* ordered Hf0.5Zr0.5O2 (space group Pc, No. 7), H_i–Sr_Hf complex, polar orthorhombic phase, Hf and Zr in alternate (001) planes, charge -3, C1 symmetry: r2SCAN meta-GGA bond length H-Zr (at the defect) 2.009 Å, net spin moment 0 μB